r2SCAN+rVV10 gives aluminum nitride (0001)A [P6_3mc] grown on 6H silicon carbide (0001)B, fit 2 a work of separation W_sep of 6.74 J/m², a minimum interfacial distance of 1.81 angstrom and an interface dipole of -2.67 eV.

r2SCAN+rVV10 predicts that magnesium(0001) [P6_3/mmc] grown on tantalum monoboride (010) [Cmcm] has a work of separation W_sep of 3.13 J/m², a minimum interfacial distance of 2.76 angstrom and a contact potential difference of -0.490 eV.

r2SCAN+rVV10 with HSE06 band edges predicts that Fm-3m CaS(100) on I-4 ZnIn2Se4(001), fit 2 has a ΔEv (film relative to the substrate) of -0.848 eV and a ΔEc (film relative to the substrate) of 0.731 eV.

r2SCAN+rVV10 with HSE06 band edges gives Fm-3m BaO(100) on Fm-3m YN(100) a ΔEv (film relative to the substrate) of -1.24 eV and a ΔEc (film relative to the substrate) of 0.919 eV.

r2SCAN+rVV10 with HSE06 band edges gives Fd-3m Ag2MoO4(111) on P63/mmc MoSe2(0001) a ΔEv (film relative to the substrate) of -0.120 eV and a ΔEc (film relative to the substrate) of 1.97 eV.

DFT (r2SCAN) gives hexagonal SrNiO3 in P63/mmc a magnetic moment per atom of 0.0 μ_B/atom.

r2SCAN+rVV10 with HSE06 band edges gives an iron(100) [Im-3m] contact to potassium telluride (111) [Fm-3m], fit 2 (remark: this method failed a lab check: a barrier's change between two metals on one substrate) an Ec − EF at the interface of 0.0944 eV and an EF − Ev at the interface of 2.69 eV.

r2SCAN+rVV10 gives iron(100) [Im-3m] grown on scandium fluoride (100) [Pm-3m], fit 2 (remark: this method failed a lab check: work of separation) a work of separation W_sep of 0.558 J/m².

HSE06 with r2SCAN's spin-orbit shift predicts that the 2D heterostructure SiH/In2Se3-tet has a calculated Eg(bottom layer) of 1.50 eV and a calculated Eg(top layer) of 2.91 eV.

r2SCAN+rVV10 gives Pna21 MgSiN2(010) on I-42d CuInSe2(101) a work of separation W_sep of 0.964 J/m², a minimum interfacial distance of 1.85 angstrom and an interface dipole of -0.620 eV.

r2SCAN+rVV10 with HSE06 band edges gives sodium fluoride (100) [Fm-3m] on top of barium orthovanadate (01-12) [R-3m] a ΔEv (film relative to the substrate) of -1.70 eV and a ΔEc (film relative to the substrate) of 1.79 eV.

r2SCAN+rVV10 with HSE06 band edges gives a Hf3Ge2(110) [P4/mbm] contact to boron nitride (110) [F-43m] (remark: this method failed a lab check: a barrier's change between two metals on one substrate) an Ec − EF at the interface of 3.25 eV and an EF − Ev at the interface of 2.54 eV.

r2SCAN+rVV10 gives potassium bromide (100) [Fm-3m] grown on actinium bromide (11-20) [P6_3/m] a work of separation W_sep of 0.161 J/m², a minimum interfacial distance of 3.25 angstrom and an interface dipole of -1.42 eV.

DFT (r2SCAN) predicts that Zn2GaTaN4 in Pmn21 has a modulus of elasticity in shear of 72 GPa and a Young modulus of 191 GPa.

r2SCAN+rVV10 predicts that PdCoO2(01-15) [R-3m] grown on neodymium antimonide (100) [Fm-3m] has a work of separation W_sep of 2.10 J/m², a minimum interfacial distance of 2.31 angstrom and a contact potential difference of 0.323 eV.

r2SCAN+rVV10 with HSE06 band edges predicts that MoSTe on GaS (remark: this method failed a lab check: barrier for holes) has a ΔEv (bottom layer relative to the top layer) of -2.07 eV.

r2SCAN+rVV10 predicts that calcium pyrotantalate (100) [Fd-3m] grown on zirconia(001) [P4_2/nmc] has a work of separation W_sep of 1.49 J/m², a minimum interfacial distance of 2.09 angstrom and an interface dipole of 0.653 eV.

r2SCAN+rVV10 gives ruthenium dioxide (110) [P4_2/mnm] grown on cobalt distannide (101) [I4/mcm], fit 2 a work of separation W_sep of 1.73 J/m², a minimum interfacial distance of 1.86 angstrom and a contact potential difference of 1.05 eV.

r2SCAN+rVV10 predicts that Er2RuIr in P4/mmm (partner: Cu(001), face: (0 0 1)) has an adhesion energy per unit area on Cu(001) calculated with r2SCAN+rVV10 of 4.17 J/m².

r2SCAN+rVV10 with HSE06 band edges gives Fm-3m NaBr(100) on P3121 Se(10-10) a ΔEv (film relative to the substrate) of -1.49 eV and a ΔEc (film relative to the substrate) of 2.28 eV.

r2SCAN+rVV10 with HSE06 band edges predicts that strontium zirconate (110) [Pm-3m] on top of gallium arsenide (110) [F-43m] has a ΔEv (film relative to the substrate) of -3.16 eV and a ΔEc (film relative to the substrate) of 0.384 eV.

r2SCAN+rVV10 with HSE06 band edges predicts that a hafnium ditelluride (0001) [P-3m1] contact to alumina(01-12) [R-3c], fit 2 (remark: this method failed a lab check: a barrier's change between two metals on one substrate) has an Ec − EF at the interface of 5.06 eV and an EF − Ev at the interface of 3.14 eV.

r2SCAN+rVV10 gives vanadium(110)/β-gallia-structured alumina(100) (remark: this method failed a lab check: a work of adhesion's change between two substrates) a work of separation W_sep of 1.05 J/m², a work of adhesion (lesser of the work of separation and twice the metal surface energy) of 1.05 J/m² and a Young's contact angle of 130 deg.

r2SCAN+rVV10 predicts that hafnium(10-11) [P6_3/mmc] grown on Pd3S(110) [Cmcm], fit 4 has a work of separation W_sep of 4.84 J/m², a minimum interfacial distance of 2.45 angstrom and a contact potential difference of -0.891 eV.